Calculated properties

LiAuCa (Imm2), under 6 GPa / r²SCAN+SOC / V/N 19.4 Å³ per atom
Mg2Cd2SeTe3 (P3m1) / PET-OMat-S (machine-learned potential) / V/N 33.5 Å³ per atom
CoPd3 (P4/mmm), -1% biaxial strain in the (001) plane / DFT (LDA) / V/N 13.2 Å³ per atom
AlAgRu4Mo2 (R-3m), -3.6% [0001] uniaxial strain / DFT (LDA) / V/N 13.8 Å³ per atom